[r2SCAN+rVV10] bare (100) facet of NiO, reaction Ni* + ZrCl4(g) → [1 Zr in Ni's place, with 2 Cl adsorbed]* + NiCl2(g) at a top Ni atom (originally bonded to 5 O), cell area 1.38 nm² (remark: not checked against measurements): reaction energy of the conversion = -1.47 eV
[ωB97M-V//r2SCAN+rVV10] bare (100) facet of CaO, reaction Ca* + Ga(CH3)3(g) → [1 Ga in Ca's place, with 1 CH3 adsorbed]* + Ca(CH3)2(g) at a top Ca atom (originally bonded to 5 O), cell area 1.37 nm² (remark: not checked against measurements): reaction energy of the conversion = 4.26 eV
[HSE06-D3(BJ)//r2SCAN+rVV10] amorphous SiO2 with a free OH coverage of 1.4 per nm², reaction Si* + GeCl4(g) → [1 Ge in Si's place]* + SiCl4(g) at a top Si atom (originally bonded to 4 O), cell area 1.45 nm² (remark: not checked against measurements; one patch of a glass that a learned potential made; the site is in a strained three-membered ring; the surface is metastable, as it has a lower form): reaction energy of the conversion = 1.67 eV
[ωB97M-V//r2SCAN+rVV10] clean h-La2O3(0001), reaction La* + NbCl5(g) → [1 Nb in La's place, with 2 Cl adsorbed]* + LaCl3(g) at a top La atom (originally bonded to 6 O), cell area 1.20 nm² (remark: not checked against measurements): reaction energy of the conversion = -3.52 eV